DFT results

Fe diffusing by the vacancy mechanism in cubic wolfram (W) (space group Pm-3n, cubic) (W-site substitutional–vacancy pair, vacancy also on the W site) was studied in RPBE on r2SCAN geometries, where its μ(Fe) in the lowest-energy state equals 1.78 μB.
Within RPBE on r2SCAN geometries, Fe diffusing by the vacancy mechanism in hexagonal vanadium mononitride (VN) (space group P-6m2, hexagonal) (V-site substitutional–vacancy pair, vacancy also on the V site) is found to have a local magnetic moment on Fe in the transition state of 2.31 μB.